Computed values

Cs2PtCl2Br2 in Pmm2 (-1% biaxial strain in the (001) plane) was studied in r²SCAN, where its computed bandgap equals 2.2 eV.

Within PET-OMat-S (machine-learned potential), Be2SnSiAs4 in I-4 (-1.6% biaxial strain in the (110) plane) is found to have an average volume per atom of 21 Å³/atom.

Within GGA-PBEsol, LaAuGa2 in R-3m (-3% biaxial strain in the (0001) plane) is found to have a density of electronic states g(E) within roughly 0.2 eV on either side of the Fermi level of 0.519 states/eV per atom, an average Fermi velocity of 5.350 10⁵ m/s, an elastic strain energy of 21.51 meV atom⁻¹ and an average in-plane stress (tensile positive) of -5.580 GPa.

Ga3AlN2P2 in Cm (+1.5% uniaxial strain along [010]) was studied in GGA-PBEsol, where its lowest q = 0 optical phonon frequency ν_opt (minus sign if imaginary) equals 78.62 cm^-1.